{"formula": "OH-terminated m-HfO2(-111) (terminal OH: 2.3 nm⁻², bridging OH: 2.3 nm⁻²)", "case": "surface Hf atom (bonded to 6 O, and to O of the adsorbate; 1.6 Å below the adsorbate-free surface's top heavy atom; one of 2 alike) beside intact adsorbed Si(nPr)(OMe)3, adsorbed at an areal density of 0.76/nm²", "xc": "r²SCAN ΔSCF on r²SCAN+rVV10 geometries", "remark": "its lab check passed, but had no case like this; less sure for a transition metal in a compound", "binding energy offset of the hafnium 4f7/2 photoemission peak from the substrate's own peak [eV]": 0.09, "initial-state contribution to the substrate-referenced hafnium 4f7/2 binding-energy shift [eV]": -0.03, "relaxation contribution to the Hf 4f7/2 chemical shift with respect to the substrate peak [eV]": 0.12}